formula; space group; case; theory; remark; result
amorphous indium gallium oxide with an atomic In:Ga ratio of 3:1; -; "O atom (bonded to 3 In; to 4 In without the defect; 3.31 Å from the defect) at interstitial H (charge -1; as a hydroxyl; nearest metals In at 2.6 Å, In at 2.6 Å, In at 2.9 Å, In at 3.2 Å and In at 3.5 Å)"; LAK on r2SCAN geometries; "such values missed their lab check; a learned potential made the glass; metals trap two of the electrons, and in HSE06 such forms are almost never as stable as charge +1"; oxygen-17 quadrupolar coupling C_Q -4.65 MHz
gaseous Ti(CH2Ph)Cl3; -; name: (benzyl)trichlorotitanium; binary-encounter-Bethe (BEB) theory on G0W0 levels//ωB97X-D3(BJ); not checked against measurements; "electron-impact TICS at 70 eV 30.3 Å²; electron-impact TICS at 100 eV 29.3 Å²; electron-impact TICS at 200 eV 23.0 Å²; electron-impact TICS at 500 eV 13.3 Å²; electron-impact TICS at 1000 eV 8.06 Å²"
isolated tungsten adatom on the (111) surface of gold subjected to 3% tensile biaxial strain; -; -; RPBE; "not checked against measurements; a lower site may have been missed; the adatom is metastable, as it's lower once it enters or rearranges the surface"; "adatom migration barrier for hopping in the most favourable direction 0.184 eV; adatom–substrate atom exchange barrier 0.004 eV"
amorphous InGaZnO4 of low density (4.75 g/cm³); -; "O atom (bonded to 1 Ga and 2 Zn; 3.23 Å from the defect) at an O vacancy (charge +2; the missing O was bonded to 2 Ga and 2 Zn; nearest metals Ga at 1.7 Å, Zn at 2.1 Å, Ga at 2.5 Å, Zn at 2.7 Å and Ga at 3.1 Å)"; LAK on r2SCAN geometries; "such values missed their lab check; a learned potential made the glass; includes a lasting rearrangement of the glass"; oxygen-17 quadrupolar coupling C_Q 4.87 MHz
amorphous indium gallium oxide with an atomic In:Ga ratio of 1:5; -; "O atom (bonded to 3 Ga; 3.32 Å from the defect) at an O vacancy (charge 0; the missing O was bonded to 2 In and 2 Ga; nearest metals Ga at 1.0 Å, Ga at 2.2 Å, In at 2.2 Å, In at 2.8 Å and Ga at 3.2 Å)"; r2SCAN; "such values missed their lab check; a learned potential made the glass"; "oxygen-17 quadrupolar coupling C_Q 6.03 MHz; η_Q 0.13"
reaction Ir(hfac)(CO)2(g) + NH3(g) → Ir(s) + 2 CF3CHO(g) + HCN(g) + 2 CO(g) + 1/2 H2(g); -; hfac: hexafluoroacetylacetonate; rev-vdW-DF2; this method missed its lab check, putting depositions too far uphill; "ZPE-uncorrected reaction energy (electronic energies only) 4.14 eV; Gibbs reaction energy at 200 °C, all gases at 1 bar each 0.94 eV; Gibbs reaction energy at 300 °C, all gases at 1 bar each 0.36 eV; Gibbs reaction energy at 400 °C, all gases at 1 bar each -0.22 eV"
2H-aluminum nitride; -; pair made of carbon replacing nitrogen and zinc replacing aluminum (C_N–Zn_Al), most stable geometry for each charge state; HSE06; "the spin is unsure; not checked against measurements"; "ΔE^f (q = 0, hydrostatic, ΔV/V_0 = -1.5%) 141 meV; ΔE^f (q = 0, hydrostatic, ΔV/V_0 = +1.5%) -142 meV; strain-induced shift in formation energy under -2% in-plane biaxial strain on (001), charge state q = 0 484 meV; strain-induced shift in formation energy under +2% in-plane biaxial strain on (001), charge state q = 0 -471 meV; formation energy relative to the unstrained crystal at -1% strain under [100] uniaxial stress, defect charge 0 75 meV; formation energy relative to the unstrained crystal at +1% strain under [100] uniaxial stress, defect charge 0 -93 meV"
GaN(0001) with an overlayer of Al₂SiO₅; -; "N atom (bonded to 1 Si at 1.70 Å and 3 Ga at 2.02 to 2.08 Å; bonded to the added Si; 1.5 Å into the GaN from the interface at the Ga face (0001) of GaN) at a Ga dangling bond (backed by three N) with Si in place of the Ga (charge +2; 1.4 Å into the GaN from the interface at the Ga face (0001) of GaN) in a stack"; r2SCAN ΔSCF on HSE06 geometries; "atoms' shifts narrowly missed their lab check; one small model of the interface"; N 1s XPS peak shift towards higher binding energy from the mean peak position inside defect-free GaN 1.73 eV
amorphous In-Ga-Zn-O (In:Ga:Zn = 1:4:1); -; "Zn atom (neighbours O at 1.92, 1.92, 1.97 and 1.99 Å; nearest metal Ga at 3.10 Å; 3.15 Å from the defect) at interstitial H (charge +1; as a hydroxyl; nearest metals Ga at 2.3 Å, In at 2.8 Å, Ga at 3.0 Å, Zn at 3.1 Å and Ga at 3.2 Å)"; r2SCAN ΔSCF; "not checked against measurements; a learned potential made the glass; includes a lasting rearrangement of the glass; without the cell's charged background, about 0.2 eV higher per unit of positive charge"; Zn 2p BE shift vs. mean Zn BE of the defect-free film -0.27 eV
Ge₄SeS₃; No. 2; interstitial tantalum (Taᵢ), ordered alloy; DD-RSH-CAM; "a lower state may be missing; spin-orbit coupling matters here, and is left out; less sure for a partly filled d or f shell; this method missed its lab check"; "transition level ε(2+/3+) measured from the VBM 0.86 eV; transition level ε(2+/3+) measured down from the CBM 0.71 eV; transition level ε(0/2+) measured from the VBM 0.91 eV; transition level ε(0/2+) measured down from the CBM 0.66 eV; transition level ε(−/0) measured from the VBM 0.94 eV; transition level ε(−/0) measured down from the CBM 0.63 eV"
OH-terminated anatase TiO₂(001) with 4.7 terminal OH groups per nm²; -; reaction O-H* + SiH2Cl2 → O-SiH2Cl* + HCl (first ligand exchange), surface supercell of 1.28 nm²; rev-vdW-DF2//r2SCAN+rVV10; not checked against measurements; best-site reaction energy including product desorption, from separated reactants to separated products (best of the sites found) -0.27 eV
vitreous SrTiO₃; -; reaction Sr-O + HF → Sr-F + H-O of one molecule with one Sr-O bond, low-product bond of 2.54 Å, the attacked Sr in 7-fold O coordination, the leaving O linked to 1 Ti and 3 Sr at 100°, 104° and 146° to the bond; PBE0-D3(BJ) on r2SCAN+rVV10 geometries; "the same calculation in r2SCAN+rVV10 missed its lab check on reaction energies; a learned potential made the glass; other bonds change too; the search is unsure in glasses with a metal; the molecule falls apart with no barrier; the attacked bond doesn't fully break"; reaction energy relative to the gas-phase molecule and the pristine glass (negative = exothermic) -2.16 eV